DFT results

| Crystal | Case | Functional | Minimum bond length from adsorbed-species aluminum to surface molybdenum [Å] | Minimum bond length from adsorbed-species carbon to surface molybdenum [Å] | Minimum bond length from adsorbed-species oxygen to surface molybdenum [Å] | Longest C-C bond length in the adsorbate [Å] | Maximum Al-O bond length within the adsorbate [Å] | Maximum C-O bond length within the adsorbate [Å] |
|---|---|---|---|---|---|---|---|---|
| Al(acac) adsorbed on Mo(321) | acac: acetylacetonate | rev-vdW-DF2 | 2.62 | 2.33 | 2.15 | 1.51 | 1.88 | 1.43 |